First-principles data

Task: estimate the HSE06+D3(BJ) result for ZrHf₂S₃Se₃ (P3m1, #156).
Answer: formation energy -1.7 eV/atom

Task: estimate the rVV10 result for cinnabar (HgS).
Answer: formation energy -0.2 eV/atom
In experiments on it, the formation enthalpy is -58.2 kJ/mol (α (cinnabar), 298 K).

Q: What does SevenNet-l3i5 (machine-learned potential) give for Zr₅NbN₆ (P6̄m2, #187)?
A: The formation energy is -1.6 eV/atom.

Q: What does WC give for Zr₃Rh (Pm3̄n, #223) (remark: doubtful: it includes the strain energy of another functional's geometry)?
A: The formation energy is -0.3 eV/atom.

Task: estimate the DFT (LDA) result for NaLi2P (Fm-3m) (remark: doubtful: it includes the strain energy of another functional's geometry).
Answer: formation energy -0.6 eV/atom

Task: estimate the DFT (LDA) result for ZnHg3Se4 (Amm2).
Answer: formation energy -0.3 eV/atom

Q: What does DFT-HSE06 give for Cu2MgGeTe4 (I-4)?
A: The formation energy is -0.4 eV/atom.

Task: estimate the DFT-r2SCAN result for In₃Ga₂AlN₆ (P3m1, #156).
Answer: formation energy -0.4 eV/atom

Q: What does LAK give for Ti₂W₂C₃ (I4/mmm, #139) (remark: doubtful: it includes the strain energy of another functional's geometry)?
A: The formation energy is -0.4 eV/atom.

Task: estimate the DFT-r2SCAN result for Ba₅Sb₃P (Cmc2₁, #36).
Answer: formation energy -1.3 eV/atom

Q: What does DFT-r2SCAN give for Cd3PBrI2 (Pm)?
A: The formation energy is -0.7 eV/atom.

Task: estimate the DFT (LDA) result for ordered In₀.₅Ga₀.₅S (I4/mcm, #140).
Answer: formation energy -0.7 eV/atom

Task: estimate the optB88-vdW result for CdAgPt2In2 (P-4m2).
Answer: formation energy -0.2 eV/atom

Q: What does rev-vdW-DF2 give for MnFeCo₂Ni₈ (Fmm2, #42) (remark: doubtful: it includes the strain energy of another functional's geometry)?
A: The formation energy is 0.0 eV/atom.

Q: What does DFT-HSE06 give for MgCu₂SiS₂Se₂ (Fmm2, #42)?
A: The formation energy is -0.8 eV/atom.

Task: estimate the PET-OMAD-S (machine-learned potential) result for Y₂ZnGa₃Al₄ (P4̄m2, #115).
Answer: formation energy -0.4 eV/atom

Q: What does PET-OMAD-S (machine-learned potential) give for Ca₂Ag₂Al (Immm, #71)?
A: The formation energy is -0.3 eV/atom.

Q: What does DFT-PBEsol give for LuScS₂F₂ (Imma, #74)?
A: The formation energy is -2.9 eV/atom.

Task: estimate the r²SCAN+SOC result for TaZr₂ (I4/mmm, #139).
Answer: formation energy 0.2 eV/atom

Q: What does BLYP give for IrNi₃ (Pm3̄m, #221) (remark: doubtful: it includes the strain energy of another functional's geometry)?
A: The formation energy is 0.1 eV/atom.

Q: What does DFT (LDA) give for SrMg₂Zn₂ (C2/m, #12)?
A: The formation energy is -0.1 eV/atom.

Q: What does DFT-PBEsol give for YSc₄AlN₆ (P3̄m1, #164)?
A: The formation energy is -1.9 eV/atom.

Q: What does DFT-r2SCAN give for ordered Hf₀.₅Zr₀.₅Zn (P4mm, #99)?
A: The formation energy is -0.2 eV/atom.

Q: What does rVV10 give for WOCl₃ (Cmcm, #63)?
A: The formation energy is -1.3 eV/atom.
Experiment gives WOCl3 (phase not stated) a formation enthalpy of -694.1 kJ/mol (single crystal).

Q: What does DFT (LDA) give for CaO₃ (Aea2, #41)?
A: The formation energy is -1.7 eV/atom.

Q: What does PET-OMat-S (machine-learned potential) give for Al₃PAsSb (P3m1, #156)?
A: The formation energy is -0.4 eV/atom.

Q: What does PET-OMat-S (machine-learned potential) give for NiZnSi (Imma, #74)?
A: The formation energy is -0.1 eV/atom.

Task: estimate the DFT-r2SCAN result for ZrVC (I-42d).
Answer: formation energy -0.5 eV/atom

Task: estimate the SOGGA result for Hg₄O₂TeS (Cm, #8).
Answer: formation energy -0.1 eV/atom

Q: What does MACE-MPA-0 (machine-learned potential) give for Zn₄SiGeO₈ (F4̄3m, #216)?
A: The formation energy is -1.8 eV/atom.

Task: estimate the DFT-PBEsol result for Cs2TeO4 (I4/mmm) (remark: doubtful: it relaxed to a cell whose proportions differ from the given one's by over 8%).
Answer: formation energy -1.3 eV/atom

Task: estimate the DFT-HSE06 result for LaZrZnCd (I4/mmm, #139).
Answer: formation energy -0.2 eV/atom